Calculations on the aqueous conversion of [RuF3(OH)2(H2O)]²⁻ (octahedral, doublet) to [RuF3(OH)2]²⁻ (square pyramidal, quartet) (balanced with H2O(l)) with PBE0-D3(BJ)/SMD//B3LYP-D4 with no outer waters (remark: not checked against measurements) yield a standard ΔG at 25 °C of 19.9 kJ/mol.
Calculations on an O vacancy near the interface of orthorhombic Hf0.5Zr0.5O2(100) on amorphous Al2O3 (0.0 Å into the amorphous Al2O3 from interface 1, at a site bonded to 2 Al + 1 Hf + 1 Zr, Fermi level at the VBM of orthorhombic Hf0.5Zr0.5O2, against O2 molecules) with r2SCAN meta-GGA (remark: one site in one model; a lower electronic state wasn't relaxed; not checked against measurements) yield a formation energy (q = -2) of 15.99 eV.